Computed values

PET-OMat-S (machine-learned potential) run on Hf8Si [I4/mmm] finished: bulk modulus = 105 GPa
r²SCAN run on In2YCsCl6 [R3, rhombohedral], neutral In vacancy (site 1 of 2), supercell of 30 atoms finished: mean outward shift of the defect site's first shell of neighbours = 0.175 Å, largest shift of a host atom = 3.623 Å
GGA-PBEsol run on TlBeCl3 [C2/m, monoclinic], (001) slab, t_film = 10.5 Å finished: ionization potential = 6.91 eV
r²SCAN run on CdAg4Sc5 [P4/mmm, tetragonal] finished: lattice constant a = 3.433 Å, lattice constant c = 17.28 Å, density = 6.269 g/cm³, mean distance to the nearest neighbour = 2.963 Å, mean distance from Cd to its 14 nearest neighbours = 3.232 Å
vdW-DF2 run on ordered La4SbSe0.5S2.5 [Fmmm, orthorhombic] (remark: doubtful: it includes the strain energy of another functional's geometry) finished: energy of mixing from La4SbSe3 and La4SbS3 in the Pmmm structure = 8.017 meV/atom
GGA-PBEsol run on RhRu5Ta6, film with its surfaces parallel to the (100) planes, approximately 12 Å in thickness, {110}-oriented in the parent tetragonal frame, cobalt in place of the outermost ruthenium finished: density of states within about 0.2 eV of the Fermi level = 0.931 states/eV per atom
r²SCAN run on Pb5Se4Te [Immm], (100) surface, 8.7 Å film finished: electron affinity = 3.53 eV
r²SCAN+SOC run on Mg3Ba [Fm-3m, cubic] finished: density of states within about 0.2 eV of the Fermi level = 0.739 states/eV per atom